First-principles data

crystal & symmetry & theory & result \\
\hline
YNbN2 & R-3m, #166 & DFT-PBE & formation energy -1.4 eV/atom \\
CsLiIr4Si3 & P4/mmm, #123 & DFT-PBE & density 9.64 g/cm³; energy above competing phases 117 meV/atom; cohesive energy 5.53 eV/atom; states at Fermi level 0.26 per eV per atom \\